With r2SCAN+U, we obtain for lanthanum chromium vanadium oxide (La2CrVO6) [P21/c, monoclinic] a largest site-resolved magnetic moment of 2.37 μ_B, a saturation magnetization of 0.10 T and an energy by which FM order is favored over the best competing order of -53 meV per magnetic atom.
Calculations on VCo4Be5 intermetallic [P4/mmm, tetragonal] with r²SCAN yield a largest site-resolved magnetic moment of 0.76 μ_B, a saturation magnetization of 0.19 T, an abs(P(EF)) of 47 % and an energy by which FM order is favored over the best competing order of 0.0 meV per magnetic atom.
With r2SCAN+U, we obtain for GeVBr2Cl2 [I212121] a largest site-resolved magnetic moment of 2.51 μ_B, a saturation magnetization of 0.00 T and an energy by which FM order is favored over the best competing order of -4.2 meV per magnetic atom.
With r²SCAN, we obtain for cesium potassium osmium oxide (Cs2K2OsO4) [C2/m, monoclinic] a largest site-resolved magnetic moment of 0.81 μ_B, a saturation magnetization of 0.00 T and an energy by which FM order is favored over the best competing order of -2 meV per magnetic atom.